Simulation summary

Mg₂Sc₂Au (space group I4/mmm) was studied in PET-OMat-S (machine-learned potential), where its K_0 equals 53 GPa.
Within GGA-PBEsol, Co (space group Fm-3m) is found to have a K_0 of 243 GPa. As measured, it has a bulk modulus of 187 GPa (fcc).
C₁₆H₂₂Br₆F₂As₂Sn (space group P1̄) was studied in PET-MAD-S 1.6+D3(BJ) (machine-learned potential), where its K_0 equals 9 GPa.
Within GGA-PBEsol, rock-salt titanium monoxide is found to have a K_0 of 252 GPa.
InTlF₆ (space group R3̄) was studied in LDA, where its K_0 equals 67 GPa.
Within HSE, alpha-niobium dioxide (space group I4₁/a) is found to have a K_0 of 243 GPa. As measured, NbO2 (I41/a) has a bulk modulus of 235 GPa.
HgCu₅ (space group P6̄2m) was studied in HSE, where its K_0 equals 114 GPa.
argon (space group Fm3̄m) (under an applied pressure of 4 GPa) was studied in r2SCAN+D3(BJ), where its K_0 equals 25 GPa. Experimentally, Ar (fcc, Fm-3m) at ambient pressure has a bulk modulus of 2.7 GPa.
Pt₃Ag₅ (space group P4/mmm) was studied in PET-MAD-S 1.6 (machine-learned potential), where its K_0 equals 120 GPa.
Ba₂Y₂Sn₂O (space group I4/mmm) was studied in MACE-MPA-0+D3(BJ) (machine-learned potential), where its K_0 equals 43 GPa.
Ti₂SnSe₆ (space group P3̄1m) was studied in r2SCAN+D3(BJ), where its K_0 equals 36 GPa.
Mn₅Pd (space group P6̄2m) was studied in SevenNet-l3i5 (machine-learned potential), where its K_0 equals 279 GPa.
Within PET-OMat-S (machine-learned potential), La₃IrCuNiAl₃ (space group P6̄2m) is found to have a K_0 of 73 GPa.
CoNi₂Al₈ (space group P1̄) was studied in MACE-MPA-0 (machine-learned potential), where its K_0 equals 99 GPa.
Within r²SCAN, RbIn₂GaI₄ (space group P2/m) is found to have a K_0 of 15 GPa.
CePtZn₂ (space group Cmcm) was studied in PET-OMat-S (machine-learned potential), where its K_0 equals 85 GPa.